Computed values

harmonic transition-state theory on RPBE//rev-vdW-DF2 predicts that C₂H₅* dissociation to C₂H₄* + H* at the (111) surface of rhodium has a log10 of the forward rate constant in s⁻¹ (200 °C) of 8.0, a log10 of the forward rate constant in s⁻¹ (300 °C) of 8.8, a log10 of the forward rate constant in s⁻¹ (400 °C) of 9.4 and a log10 of the backward rate constant in s⁻¹ (300 °C, per site at unit coverages) of 6.5.
harmonic transition-state theory on r2SCAN+rVV10//rev-vdW-DF2 gives the elementary step C₂H₄_ad → 2 CH₂_ad on Al-terminated Al₃Ti(110) (remark: the same calculation in rev-vdW-DF2 missed its lab check on barriers) a log10 of the forward rate constant in s⁻¹ (200 °C) of 0.9, a log10 of the forward rate constant in s⁻¹ (300 °C) of 3.1, a log10 of the forward rate constant in s⁻¹ (400 °C) of 4.8, a log10 of the backward rate constant in s⁻¹ (300 °C, per site at unit coverages) of -1.2 and a log10 of the reaction probability per collision from the gas (300 °C) of -9.3.
harmonic transition-state theory on rev-vdW-DF2 predicts that dissociation of adsorbed MoO₂(acac) into adsorbed MoO₂ and adsorbed acetylacetonate on the (111) surface of Mo (acac: acetylacetonate) (remark: this method missed its lab check on barriers; an earlier saddle may be higher; no saddle, and the path may rise further) has a log10 of the forward rate constant in s⁻¹ (200 °C) of 7.5, a log10 of the forward rate constant in s⁻¹ (300 °C) of 8.5, a log10 of the forward rate constant in s⁻¹ (400 °C) of 9.2 and a log10 of the backward rate constant in s⁻¹ (300 °C, per site at unit coverages) of 2.9.
harmonic transition-state theory on optB88-vdW//rev-vdW-DF2 predicts that the elementary step cyclo[C(CH₂CH₃)(SiH)CHCHCHCH]* → cyclo[C(CH₂CH₃)(Si)CHCHCHCH]* + H* on the Ni/Si-terminated NiSi(111) surface (remark: the same calculation in rev-vdW-DF2 missed its lab check on barriers; the surface itself rearranges) has a log10 of the forward rate constant in s⁻¹ (200 °C) of 7.3, a log10 of the forward rate constant in s⁻¹ (300 °C) of 8.3 and a log10 of the forward rate constant in s⁻¹ (400 °C) of 9.1.
harmonic transition-state theory on rev-vdW-DF2 predicts that CCH₂OH* dissociation to CCHOH* + H* at the (111) surface of iridium (remark: this method missed its lab check on barriers) has a log10 of the forward rate constant in s⁻¹ (200 °C) of 8.1, a log10 of the forward rate constant in s⁻¹ (300 °C) of 8.8, a log10 of the forward rate constant in s⁻¹ (400 °C) of 9.3 and a log10 of the backward rate constant in s⁻¹ (300 °C, per site at unit coverages) of 6.1.
harmonic transition-state theory on optB88-vdW//rev-vdW-DF2 gives the reaction chain-C6* → 2 CCC* on Si-terminated tetragonal WSi2(112) (chain-C6: a chain of bare carbon atoms) (remark: the same calculation in rev-vdW-DF2 missed its lab check on barriers) a log10 of the forward rate constant in s⁻¹ (200 °C) of -12.2, a log10 of the forward rate constant in s⁻¹ (300 °C) of -7.6 and a log10 of the forward rate constant in s⁻¹ (400 °C) of -4.4.
harmonic transition-state theory on RPBE//rev-vdW-DF2 predicts that the Langmuir–Hinshelwood reaction O* + H₂O* → 2 OH* on Co(0001) (remark: a lower minimum lies just before the saddle) has a log10 of the forward rate constant in s⁻¹ (200 °C, per site at unit coverages) of 8.8, a log10 of the forward rate constant in s⁻¹ (300 °C, per site at unit coverages) of 9.4 and a log10 of the forward rate constant in s⁻¹ (400 °C, per site at unit coverages) of 9.7.
harmonic transition-state theory on optB88-vdW//rev-vdW-DF2 predicts that the reaction Al(CH3)F2* → AlF2* + CH3* on Al-terminated γ-TiAl(110) (remark: the same calculation in rev-vdW-DF2 missed its lab check on barriers; only an estimate, as no saddle converged) has a log10 of the forward rate constant in s⁻¹ (200 °C) of 4.2, a log10 of the forward rate constant in s⁻¹ (300 °C) of 5.7, a log10 of the forward rate constant in s⁻¹ (400 °C) of 6.8, a log10 of the backward rate constant in s⁻¹ (300 °C, per site at unit coverages) of 10.1 and a log10 of the reaction probability per collision from the gas (300 °C) of 0.0.
harmonic transition-state theory on optB88-vdW//rev-vdW-DF2 predicts that the reaction Ru(dmpd)* + O* → Ru* + CH3C(CH2)CHC(CH3)CH2O* on Ru(10-11) (dmpd: 2,4-dimethylpentadienyl) (remark: the same calculation in rev-vdW-DF2 missed its lab check on barriers; the saddle is only one stage's, and another may be higher; a much lower path may exist; DFT didn't follow the whole path) has a log10 of the forward rate constant in s⁻¹ (200 °C, per site at unit coverages) of -17.5, a log10 of the forward rate constant in s⁻¹ (300 °C, per site at unit coverages) of -11.9, a log10 of the forward rate constant in s⁻¹ (400 °C, per site at unit coverages) of -8.0 and a log10 of the backward rate constant in s⁻¹ (300 °C, per site at unit coverages) of -1.6.
harmonic transition-state theory on optB88-vdW//rev-vdW-DF2 predicts that Al(C₂H₅)₃I* + ScI₂* → Al(C₂H₅)₂I* + Sc(C₂H₅)I₂* on Al₃Sc(111) (Al/Sc termination) (remark: the same calculation in rev-vdW-DF2 missed its lab check on barriers; the saddle is only one stage's, and another may be higher; DFT didn't follow the whole path) has a log10 of the forward rate constant in s⁻¹ (200 °C, per site at unit coverages) of 8.6, a log10 of the forward rate constant in s⁻¹ (300 °C, per site at unit coverages) of 9.3 and a log10 of the forward rate constant in s⁻¹ (400 °C, per site at unit coverages) of 9.8.
harmonic transition-state theory on rev-vdW-DF2 predicts that the Ti(NH₃)Cl₂*-to-Ti(HCl)(NH₂)Cl* step over the N/Ti-terminated TiN(100) facet (remark: this method missed its lab check on barriers) has a log10 of the forward rate constant in s⁻¹ (200 °C) of -2.7, a log10 of the forward rate constant in s⁻¹ (300 °C) of 0.1, a log10 of the forward rate constant in s⁻¹ (400 °C) of 2.1 and a log10 of the backward rate constant in s⁻¹ (300 °C) of 12.0.
harmonic transition-state theory on RPBE//rev-vdW-DF2 predicts that SiCl₃CH₃(ads) → SiCl₂CH₃(ads) + Cl(ads) on Ni-terminated δ-Ni₂Si(100) (axes b < a < c) has a log10 of the forward rate constant in s⁻¹ (200 °C) of 5.3, a log10 of the forward rate constant in s⁻¹ (300 °C) of 6.5, a log10 of the forward rate constant in s⁻¹ (400 °C) of 7.4, a log10 of the backward rate constant in s⁻¹ (300 °C, per site at unit coverages) of 0.7 and a log10 of the reaction probability per collision from the gas (300 °C) of -10.3.
harmonic transition-state theory on optB88-vdW//rev-vdW-DF2 gives SiCl₃(ads) → SiCl₂(ads) + Cl(ads) on Si-terminated Mo₅Si₃(110) (remark: the same calculation in rev-vdW-DF2 missed its lab check on barriers) a log10 of the forward rate constant in s⁻¹ (200 °C) of 9.5, a log10 of the forward rate constant in s⁻¹ (300 °C) of 10.1, a log10 of the forward rate constant in s⁻¹ (400 °C) of 10.5 and a log10 of the backward rate constant in s⁻¹ (300 °C, per site at unit coverages) of 2.6.
harmonic transition-state theory on rev-vdW-DF2 predicts that the reaction Cu(hfac)(vtms)* → Cu(vtms)* + hfac* on Al-terminated θ-CuAl2(001) precovered with 5.5 CH3 per nm² (1.83 nm² cell, hfac: hexafluoroacetylacetonate, vtms: vinyltrimethylsilane, SiC5H12) (remark: this method missed its lab check on clean surfaces' barriers; the surface itself rearranges; the layer rearranges into a higher form than its reference, and a lower one may exist; it may split as it lands; may be too fast, as any rise to the separated fragments isn't counted) has a log10 of the forward rate constant in s⁻¹ (200 °C) of 11.0, a log10 of the forward rate constant in s⁻¹ (300 °C) of 11.4 and a log10 of the forward rate constant in s⁻¹ (400 °C) of 11.6.
harmonic transition-state theory on r2SCAN+rVV10//rev-vdW-DF2 predicts that the Langmuir–Hinshelwood step WOCl₄* + AlH₂* → WOCl₃* + AlH₂Cl* on W(110) (remark: the same calculation in rev-vdW-DF2 missed its lab check on barriers; close to its periodic image, so may depend on the cell's size; the barrier may be far too high, as the path may not begin at the reactant's lowest pose; only an estimate, as no saddle converged) has a log10 of the forward rate constant in s⁻¹ (200 °C, per site at unit coverages) of 5.4, a log10 of the forward rate constant in s⁻¹ (300 °C, per site at unit coverages) of 6.8, a log10 of the forward rate constant in s⁻¹ (400 °C, per site at unit coverages) of 7.8 and a log10 of the backward rate constant in s⁻¹ (300 °C, per site at unit coverages) of -4.8.
harmonic transition-state theory on RPBE//rev-vdW-DF2 predicts that the SiHCH₃* ⟶ SiCH₃* + H* dissociation on the mixed Ru/Si-terminated (110) facet of RuSi (CsCl type) has a log10 of the forward rate constant in s⁻¹ (200 °C) of 10.3, a log10 of the forward rate constant in s⁻¹ (300 °C) of 10.9, a log10 of the forward rate constant in s⁻¹ (400 °C) of 11.4 and a log10 of the backward rate constant in s⁻¹ (300 °C, per site at unit coverages) of 10.2.
harmonic transition-state theory on r2SCAN+rVV10//rev-vdW-DF2 gives the reaction CNH* → CN* + H* on Co/Si-terminated CoSi(100) (remark: the same calculation in rev-vdW-DF2 missed its lab check on barriers; the slab's lower magnetic state isn't used) a log10 of the forward rate constant in s⁻¹ (200 °C) of 0.8, a log10 of the forward rate constant in s⁻¹ (300 °C) of 2.7, a log10 of the forward rate constant in s⁻¹ (400 °C) of 4.0 and a log10 of the backward rate constant in s⁻¹ (300 °C, per site at unit coverages) of 6.3.
harmonic transition-state theory on RPBE//rev-vdW-DF2 predicts that Ti(C₆H₆)₂* → Ti(C₆H₆)* + C₆H₆* on the Si-terminated TiSi(210) surface (b < c < a) (remark: DFT didn't follow the whole path) has a log10 of the forward rate constant in s⁻¹ (200 °C) of 1.1, a log10 of the forward rate constant in s⁻¹ (300 °C) of 3.1, a log10 of the forward rate constant in s⁻¹ (400 °C) of 4.4, a log10 of the backward rate constant in s⁻¹ (300 °C, per site at unit coverages) of -1.6 and a log10 of the reaction probability per collision from the gas (300 °C) of -14.9.
harmonic transition-state theory on RPBE//rev-vdW-DF2 gives MoO₂* → MoO* + O* on Si-terminated tetragonal MoSi₂(112) with 16.9 preadsorbed Si atoms/nm² (supercell area of 1.24 nm²) (remark: the surface itself rearranges; the layer rearranges into a lower form than its reference; the layer has a lower arrangement that the search missed; the barrier may be far too high, as the path may not begin at the reactant's lowest pose; counts from the reactant's rearranged layer; no saddle was found on the path) a log10 of the forward rate constant in s⁻¹ (200 °C) of -1.2, a log10 of the forward rate constant in s⁻¹ (300 °C) of 1.3, a log10 of the forward rate constant in s⁻¹ (400 °C) of 3.1 and a log10 of the backward rate constant in s⁻¹ (300 °C, per site at unit coverages) of -1.2.
harmonic transition-state theory on optB88-vdW//rev-vdW-DF2 predicts that the dissociation of adsorbed CH₃CHCHC into adsorbed CH₂CHCHC and H on the Al/Ir-terminated IrAl(110) surface (remark: the same calculation in rev-vdW-DF2 missed its lab check on barriers) has a log10 of the forward rate constant in s⁻¹ (200 °C) of 8.0, a log10 of the forward rate constant in s⁻¹ (300 °C) of 9.0, a log10 of the forward rate constant in s⁻¹ (400 °C) of 9.7 and a log10 of the backward rate constant in s⁻¹ (300 °C, per site at unit coverages) of 5.7.
harmonic transition-state theory on rev-vdW-DF2 gives CH₂C(CH)NCH(ads) → CHC(CH)NCH(ads) + H(ads) on Si-terminated CoSi₂(111) (remark: this method missed its lab check on barriers) a log10 of the forward rate constant in s⁻¹ (200 °C) of 5.0, a log10 of the forward rate constant in s⁻¹ (300 °C) of 6.5, a log10 of the forward rate constant in s⁻¹ (400 °C) of 7.5 and a log10 of the backward rate constant in s⁻¹ (300 °C, per site at unit coverages) of 8.7.
harmonic transition-state theory on rev-vdW-DF2 predicts that the reaction AlH(CH3)2I* + TaI4* → Al(CH3)2I* + TaHI4* on Al-terminated Al3Ta(110) (remark: this method missed its lab check on barriers; close to its periodic image, so may depend on the cell's size; only an estimate, as no saddle converged; further bonds break past the saddle) has a log10 of the forward rate constant in s⁻¹ (200 °C, per site at unit coverages) of 0.2, a log10 of the forward rate constant in s⁻¹ (300 °C, per site at unit coverages) of 2.4, a log10 of the forward rate constant in s⁻¹ (400 °C, per site at unit coverages) of 4.0 and a log10 of the backward rate constant in s⁻¹ (300 °C, per site at unit coverages) of 1.9.
harmonic transition-state theory on rev-vdW-DF2 predicts that the reaction SiCl2OCH(CH3)2* → CH3CH(CH3)O* + SiCl2* on Si-terminated C49-TiSi2(021) (axes a < c < b) (remark: this method missed its lab check on barriers) has a log10 of the forward rate constant in s⁻¹ (200 °C) of 8.2, a log10 of the forward rate constant in s⁻¹ (300 °C) of 9.2, a log10 of the forward rate constant in s⁻¹ (400 °C) of 9.8 and a log10 of the backward rate constant in s⁻¹ (300 °C, per site at unit coverages) of 5.0.
harmonic transition-state theory on r2SCAN+rVV10//rev-vdW-DF2 predicts that the reaction Cu(acac)* + H* → Cu* + Hacac* on Cu(111) (Hacac: acetylacetone (enol), acac: acetylacetonate) (remark: the same calculation in rev-vdW-DF2 missed its lab check on barriers; the saddle is only one stage's, and another may be higher; DFT didn't follow the whole path) has a log10 of the forward rate constant in s⁻¹ (200 °C, per site at unit coverages) of -0.9, a log10 of the forward rate constant in s⁻¹ (300 °C, per site at unit coverages) of 1.6, a log10 of the forward rate constant in s⁻¹ (400 °C, per site at unit coverages) of 3.4 and a log10 of the backward rate constant in s⁻¹ (300 °C, per site at unit coverages) of 8.4.
harmonic transition-state theory on RPBE//rev-vdW-DF2 predicts that the elementary step cyclo-CH(SiCl₃)CHCHCHCH* → (Cp)* + SiCl₃* on the Si termination of IrSi(011) (cell axes b < a < c) has a log10 of the forward rate constant in s⁻¹ (200 °C) of -3.2, a log10 of the forward rate constant in s⁻¹ (300 °C) of -0.1, a log10 of the forward rate constant in s⁻¹ (400 °C) of 2.2, a log10 of the backward rate constant in s⁻¹ (300 °C, per site at unit coverages) of -3.5 and a log10 of the reaction probability per collision from the gas (300 °C) of -15.6.
harmonic transition-state theory on optB88-vdW//rev-vdW-DF2 predicts that SiCl₂SiCl₃(a) → SiCl₃(a) + SiCl₂(a) at the Si-terminated TaSi₂(101̄2) surface (remark: the same calculation in rev-vdW-DF2 missed its lab check on barriers) has a log10 of the forward rate constant in s⁻¹ (200 °C) of 6.0, a log10 of the forward rate constant in s⁻¹ (300 °C) of 7.1, a log10 of the forward rate constant in s⁻¹ (400 °C) of 7.9 and a log10 of the backward rate constant in s⁻¹ (300 °C, per site at unit coverages) of 4.4.
harmonic transition-state theory on r2SCAN+rVV10//rev-vdW-DF2 predicts that the decomposition of adsorbed CH₃CHCH₂ to adsorbed CH₃CHCH and adsorbed H on the nitrogen-terminated (101̄1) face of ε-TaN (remark: the same calculation in rev-vdW-DF2 missed its lab check on barriers) has a log10 of the forward rate constant in s⁻¹ (200 °C) of 5.3, a log10 of the forward rate constant in s⁻¹ (300 °C) of 6.8, a log10 of the forward rate constant in s⁻¹ (400 °C) of 7.8, a log10 of the backward rate constant in s⁻¹ (300 °C, per site at unit coverages) of 0.6 and a log10 of the reaction probability per collision from the gas (300 °C) of 0.0.
harmonic transition-state theory on optB88-vdW//rev-vdW-DF2 predicts that decomposition of adsorbed CH₃CCH to adsorbed CH₃C and adsorbed CH on Al/Ni-terminated NiAl(110) (remark: the same calculation in rev-vdW-DF2 missed its lab check on barriers) has a log10 of the forward rate constant in s⁻¹ (200 °C) of -3.0, a log10 of the forward rate constant in s⁻¹ (300 °C) of -0.2, a log10 of the forward rate constant in s⁻¹ (400 °C) of 1.8, a log10 of the backward rate constant in s⁻¹ (300 °C, per site at unit coverages) of 5.0 and a log10 of the reaction probability per collision from the gas (300 °C) of -1.0.
harmonic transition-state theory on RPBE//rev-vdW-DF2 gives the dissociation of adsorbed AlClI₃ into adsorbed AlI₃ and Cl on the Al/Rh-terminated RhAl(110) surface (remark: only an estimate, as no saddle converged; further bonds break past the saddle) a log10 of the forward rate constant in s⁻¹ (200 °C) of 3.4, a log10 of the forward rate constant in s⁻¹ (300 °C) of 5.1, a log10 of the forward rate constant in s⁻¹ (400 °C) of 6.3 and a log10 of the backward rate constant in s⁻¹ (300 °C, per site at unit coverages) of 3.2.